First-principles data

compound	symmetry	system	method	remark	work function Φ [eV]
SnBeSb2	-	slab model of the (110) surface, about 11 Å thick (on the ordered crystal's own axes), with As for the outermost Sb	DFT-PBEsol	-	4.70
NiNbAs(001) surface	Pnma	14.4 Å film	DFT-r2SCAN	-	4.02
Co2RhLa6(11-20) surface	P-31m	13.9 Å film	DFT-PBEsol	-	2.66
HgSnSe2	R3m	isolated sheet, 2 layers	DFT (LDA)	doubtful	4.60